Computed values

Compound	Symmetry	Theory	Remark	Mixing enthalpy with respect to Fm-3m Ba2ZrTiO6 and Fm-3m Sr2ZrTiO6 [meV atom⁻¹]
BaSrZrTiO6	F-43m	r²SCAN	doubtful: the cell and its end members may not have kept one structure	4.903